First-principles data

According to r2SCAN, Cu7Al16 in Fm-3m has a magnetic moment of 0.0 μB/atom. According to r2SCAN+rVV10, CsBi5S8 in C2/m has a lowest optical phonon frequency of 24 1/cm and a wavenumber of the highest vibrational mode at the Brillouin zone center with TO–LO splitting of 295 1/cm. According to r2SCAN, Cs2Y2W3O13 in C2/c has an ε(0) of 8. At the r2SCAN level, Li3Pb2 in P4/mmm shows a density ρ of 6.69 g/cm^3, an atomization energy per atom of 2.36 eV per atom and a DOS at EF of 0.303 per eV per atom. At the r2SCAN level, Y2ScGa6 in P6/mmm shows a highest zone-centre vibrational wavenumber excluding the longitudinal-optical (LO) shift of 298 1/cm, a lowest optical phonon frequency of 32 1/cm and an in-phase vibration frequency of Sc and its periodic replicas of 142 1/cm. According to rev-vdW-DF2, Li13Cu4Cl9 in Cmmm has a cell volume per atom of 16 Å^3/atom. At the r2SCAN level, RbZn(SO4)Cl in P21/c shows an E_form of -1.8 eV per atom. At the r2SCAN+rVV10 level, Cs2PdCl5 in P4/mmm shows an E_form of -1.6 eV per atom. At the r2SCAN level, Ba2OBr2 in Ibam shows an ε_inf of 3.25, a lowest zone-centre optical mode frequency of 58 1/cm, a wavenumber of the highest vibrational mode at the Brillouin zone center with TO–LO splitting of 408 1/cm and a mean polar phonon frequency of 87 1/cm. According to r2SCAN, SrVHO2 in P4/mmm has a calculated bandgap of 0.3 eV. According to r2SCAN, Cs11Lu5W12O49 in R3m has an E_form of -2.6 eV per atom. At the r2SCAN level, CsInSnTe4 in I-4 shows a density ρ of 4.70 g/cm^3, a decomposition energy (negative if stable) of 16 meV per atom and an atomization energy per atom of 2.81 eV per atom.